Calculated properties

When perovskite NaTaO3 (stress-free, space group Pnma, pseudocubic axes a ≤ b ≤ c) is calculated with PBEsol on r²SCAN+rVV10 geometries (remark: this method missed its lab check), the ε_∞,aa is 5.30, the electronic dielectric constant ε_∞ along b is 5.30 and the high-frequency relative permittivity parallel to the c axis is 5.28.

When the reaction Hf(NMe2)4 → HfC8H24N4(H)* (in which the surface's O-H bond parts, with what it took from the surface in brackets; Hf(NMe2)4 = tetrakis(dimethylamido)hafnium) at a full inhibitor layer of butylphosphonic acid (bound by BuPO3H2 + OH* → PC4H10O3* + H2O; 3.3 per nm²), less one molecule per cell, on amorphous HfO₂ with 6.7 OH/nm² (1.19 nm² of surface per supercell) is calculated with HSE06-D3(BJ)//r²SCAN+rVV10 (remark: not checked against measurements; one patch of a glass that a learned potential made), the energy of the adsorbed products relative to the separated reactants is -1.65 eV.

We ran optB88-vdW//rev-vdW-DF2 on an adlayer of acac on Si-terminated NiSi2(111) (1.54 nm² cell, acac: acetylacetonate) (remark: not checked against measurements; lies above a mixture of thinner and denser layers in rev-vdW-DF2) and found that its adlayer formation energy per adsorbate at 3.3 nm⁻², from CH₄(g), H₂O(g) and H₂(g) is 4.02 eV.

We ran scalar-relativistic MP2 on the technetium–cadmium neutral-atom pair in isolation (lowest electronic state found, unrestricted calculation) (remark: unlike r2SCAN's) and found that its N↑ − N↓ at 1.3 Å separation is 1, its N↑ − N↓ at 1.6 Å separation is 1 and its N↑ − N↓ at 2 Å separation is 5.

We ran DFT-r2SCAN on an O atom (bonded to 1 In, 2 Ga and 1 Zn; 3.18 Å from the defect) at an O vacancy (charge 0; the missing O was bonded to 1 In and 3 Zn; nearest metals Zn at 1.7 Å, Zn at 1.9 Å, In at 2.0 Å, Zn at 2.5 Å and Ga at 3.5 Å) in InGaZnO₄ (amorphous) (remark: such values missed their lab check; a learned potential made the glass; it may ionize in a larger cell) and found that its C_Q(¹⁷O) is 1.46 MHz and its η_Q is 0.86.

We ran DFT-r2SCAN on an O atom (bonded to 2 In and 2 Zn at 1.98 to 2.24 Å) in amorphous In-Ga-Zn-O (In:Ga:Zn = 1:1:2) (defect-free, melt-quenched sample 6) (remark: such values missed their lab check; a learned potential made the glass) and found that its C_Q(¹⁷O) is 3.81 MHz and its η_Q is 0.74.

We ran rev-vdW-DF2 on loss of one H atom from adsorbed AlH(CH₃)₂ to the surface, forming Al(CH₃)₂* and H*, on Al-terminated CuAl₂(001) (θ phase) (remark: this method missed its lab check) and found that its E_TS − E_IS, with the adsorbed reactant as initial state is 0.45 eV and its apparent activation energy relative to the gas-phase reactant is -1.08 eV.

We ran CCSD(T)//ωB97X-D3(BJ) on the dissociative ionization channel Ca(allyl)(g) + e⁻ → Ca⁺(g) + allyl(g) + 2 e⁻ (remark: not checked against measurements) and found that its thermodynamic threshold energy at 0 K is 7.65 eV.